DFT results

- ZrTiNb2I12 (space group C2/m): PBEsol+DMFT theoretical band gap 0.0 eV
- Er2Zr2O7 (space group C2/m): DFT-HSE06 highest spin moment of any atom 2.955 Bohr magnetons
- La4PdPt7Ag2Ga6 (space group I-42m): PET-OMat-S (machine-learned potential) formation enthalpy -0.9 eV atom⁻¹
- Ta2RuNiSi2 (space group R3m): DFT-HSE06 theoretical direct gap Eg,dir 1.367 eV
- TaAsO5 (space group P4/n), (100) slab, film 16.6 angstroms in thickness: r2SCAN+D3(BJ) electron affinity (EA) 5.1 eV
- VPt7 (space group I4/mmm): PBEsol+DMFT largest screened d-shell local moment in the paramagnetic phase 0.715 Bohr magnetons, largest instantaneous d-electron local moment 1.964 Bohr magnetons, quasiparticle mass enhancement factor m*/mb 1.209
- MgCuAs (space group P6_3mc), (11-20) slab, film 4.1 angstroms in thickness: DFT-r2SCAN electron affinity (EA) 3.8 eV
- Co8Sn (space group I4/mmm), (101) slab, film 9.7 angstroms in thickness: DFT-HSE06 (remark: doubtful: the run may have ended in a false, metastable or unconverged electronic or spin state) electron work function 3.9 eV